Calculated properties

We ran DFT-r2SCAN on ordered Hf$_{0.25}$Zr$_{0.25}$Ti$_{0.5}$O$_2$ (No. 3) (+1% [010] uniaxial strain) and found that its longest Zr–neighbour distance in the first coordination sphere is 2.166 Å.
We ran DFT-PBEsol on ordered Ba$_{0.5}$Sr$_{0.5}$ZrO$_3$ (No. 38) (-1.2% [001] uniaxial strain) and found that its longest Zr–neighbour distance in the first coordination sphere is 2.104 Å and its average lateral strain is 0.324 %.
We ran DFT-PBEsol on HfZr$_5$N$_6$ (No. 12) (+0.5% [010] uniaxial strain) and found that its longest Zr–neighbour distance in the first coordination sphere is 2.306 Å and its average lateral strain is -0.138 %.
When ZrTi3Si4 (Cmc21) (+3% biaxial strain in the (100) plane) is calculated with DFT-r2SCAN, the longest Zr–neighbour distance in the first coordination sphere is 2.933 Å and the strain perpendicular to the (100) plane is -2.105 %.
We ran DFT-PBE on ordered Zr$_{0.25}$Ti$_{0.75}$O$_2$ (No. 65) and found that its longest Zr–neighbour distance in the first coordination sphere is 2.101 Å.
We ran DFT-PBE on HfZrSi2O8 (C222) and found that its longest Zr–neighbour distance in the first coordination sphere is 2.188 Å.
When Hf2Zr2AuCu (C2/m) (-3% biaxial strain in the (010) plane) is calculated with DFT-PBEsol, the longest Zr–neighbour distance in the first coordination sphere is 3.313 Å and the strain perpendicular to the (010) plane is 3.272 %.
We ran DFT-PBE on Zr3TiN4 (Pmmm) (-1.6% biaxial strain in the (010) plane) and found that its longest Zr–neighbour distance in the first coordination sphere is 2.282 Å and its strain perpendicular to the (010) plane is 0.738 %.
When ZrPtGe$_2$ (No. 31) is calculated with DFT-PBEsol, the longest Zr–neighbour distance in the first coordination sphere is 3.244 Å.
When Sr$_3$ZrHfTiO$_9$ (No. 38) is calculated with DFT (LDA), the longest Zr–neighbour distance in the first coordination sphere is 2.097 Å.
When β-ZrSi (-1.5% isotropic strain within the (010) plane) is calculated with DFT-PBE, the longest Zr–neighbour distance in the first coordination sphere is 2.919 Å and the strain perpendicular to the (010) plane is 0.615 %.
When Zr4AgCu (C2/m) (+2.25% uniaxial strain along [010]) is calculated with DFT-r2SCAN, the longest Zr–neighbour distance in the first coordination sphere is 3.584 Å and the average lateral strain is -0.755 %.
When ordered ZrSe$_{1.5}$S$_{0.5}$ (No. 8) (-0.5% isotropic strain within the (100) plane) is calculated with PBE+D3(BJ), the longest Zr–neighbour distance in the first coordination sphere is 2.693 Å and the strain perpendicular to the (100) plane is 0.188 %.
We ran DFT-PBEsol on ZrGe2 (Cmcm) and found that its longest Zr–neighbour distance in the first coordination sphere is 3.096 Å.
We ran DFT-PBE on Zr2N2O (P1) (-1.5% uniaxial strain along [001]) and found that its longest Zr–neighbour distance in the first coordination sphere is 2.519 Å and its average lateral strain is 0.365 %.
We ran DFT-PBEsol on Zr$_2$CoNiIn (No. 65) (-1.5% isotropic strain within the (001) plane) and found that its longest Zr–neighbour distance in the first coordination sphere is 2.688 Å and its strain perpendicular to the (001) plane is 1.789 %.
When ordered Hf$_{0.25}$Zr$_{0.5}$Ti$_{0.25}$O$_2$ (No. 38) is calculated with DFT-PBE, the longest Zr–neighbour distance in the first coordination sphere is 2.076 Å.
When ordered Hf$_{0.25}$Zr$_{0.25}$Ti$_{0.5}$Si$_2$ (No. 8) (P = 6 GPa) is calculated with DFT-PBE, the longest Zr–neighbour distance in the first coordination sphere is 2.968 Å and the volumetric change is -4.232 %.
We ran DFT-PBEsol on ordered Hf$_{0.125}$Zr$_{0.875}$N (No. 12) (-1.5% isotropic strain within the (001) plane) and found that its longest Zr–neighbour distance in the first coordination sphere is 2.286 Å and its strain perpendicular to the (001) plane is 1.280 %.
When ZrW$_2$Mo (No. 10) (P = 10 GPa) is calculated with DFT-PBE, the longest Zr–neighbour distance in the first coordination sphere is 2.796 Å and the volumetric change is -4.130 %.
We ran DFT-PBEsol on HfZr3O8 (Amm2) (+1.5% biaxial strain in the (010) plane) and found that its longest Zr–neighbour distance in the first coordination sphere is 2.089 Å and its strain perpendicular to the (010) plane is -1.150 %.
We ran DFT-PBE on HfZrNbN$_3$ (No. 44) (+2.25% isotropic strain within the (100) plane) and found that its longest Zr–neighbour distance in the first coordination sphere is 2.329 Å and its strain perpendicular to the (100) plane is -1.543 %.
When LiZr2NiIn (Cmmm) (-1% biaxial strain in the (001) plane) is calculated with DFT-PBE (remark: doubtful), the longest Zr–neighbour distance in the first coordination sphere is 3.543 Å.
When ordered Hf$_{0.5}$Zr$_{0.25}$Ti$_{0.25}$N (No. 10) (-2% isotropic strain within the (100) plane) is calculated with DFT-PBEsol, the longest Zr–neighbour distance in the first coordination sphere is 2.232 Å and the strain perpendicular to the (100) plane is 1.685 %.